DFT results

With GW (G0W0 from PBEsol), we obtain for YInN2 (space group R-3m, no. 166) a calculated minimum direct band gap of 2.634 eV.
Measurements on ZrO2 (cubic fluorite, Fm-3m) at ambient pressure find a band gap of 5.8 eV (indirect). Calculations on c-zirconium oxide (pressurized to 6 GPa) with r2SCAN yield a calculated band gap Eg of 4.0 eV.
Calculations on NbCrMo (space group P3m1, no. 156) with MACE-MPA-0 (machine-learned potential) yield a c44 of 111.0 GPa, a Voigt-Reuss-Hill Poisson ratio ν_VRH of 0.382, a longitudinal wave speed cL in a polycrystal of 6.089 km/s, a shear sound speed (polycrystalline) of 2.659 km/s and a Debye temperature from elastic constants of 361.4 K.
Calculations on W4S3Se5 (space group P3m1, no. 156) with rev-vdW-DF2 yield a volume of 20 Å³ per atom.
Calculations on RuNi3Si4 (space group Pm, no. 6) with MACE-MPA-0 (machine-learned potential) yield an incompressibility of 170 GPa.
With LDA, we obtain for WMo3C4 (space group P63/mmc, no. 194) (-1.2% isotropic strain within the (0001) plane) a volume of 10 Å³ per atom.
With PBEsol, we obtain for GaAlN2 (space group R-3m, no. 166) (-1% isotropic strain within the (0001) plane) a unit-cell parameter a of 2.896 angstrom, a unit-cell parameter c of 14.37 angstrom, a volumetric mass density of 5.952 g/cm3, a mean NN distance of 2.042 angstrom, a shortest N nearest-neighbour distance of 2.028 angstrom and a longest N–neighbour distance in the first coordination sphere of 2.086 angstrom.
As measured, unstrained Al (phase not stated) has a band gap of 0 eV (a metal, no gap). Calculations on dhcp aluminium (+3% isotropic strain within the (0001) plane) with r2SCAN yield a calculated band gap Eg of 0.0 eV.
Calculations on Hf2ZrTiO8 (space group P-42m, no. 111) (ε_biax = -4.5% in the (001) plane, all other strains zero) with PBE yield an effective mass of electrons of 2.16 m_0.
With PBE+D3(BJ), we obtain for ice VIII (H2O) (space group I41/amd) an energy relative to the C2221 phase of 7.00 meV per atom.
Calculations on a sheet of PbSnO2 with PBEsol yield an electron affinity χ of 2.0 eV.
Calculations on Mo5Ag (space group P2/m) (-2% uniaxial strain along [001]) with EAM (force field) yield a volume of 16 Å³ per atom.
Calculations on Sn2GeSi (space group Cm, no. 8) with GFN1-xTB (tight binding) yield a volume of 28 Å³ per atom.
With r2SCAN, we obtain for 2H-CuAlO2 (space group P63/mmc) (-3.6% biaxial strain in the (0001) plane) a strain energy Es of 32.81 meV per atom and a mean in-plane stress σ∥ (positive = tensile) of -15.88 GPa.
With PBEsol, we obtain for PbHgS2 (space group P-4m2, no. 115) (remark: doubtful) an ε∞ (isotropic average) of 8.521 and a static refractive index n(0) averaged over directions of 2.919.
Calculations on Al4PSb3 (space group Pmm2, no. 25) (ε_biax = +2% in the (001) plane, all other strains zero) with PBEsol yield a strain energy Es of 8.485 meV per atom and a mean in-plane stress σ∥ (positive = tensile) of 2.473 GPa.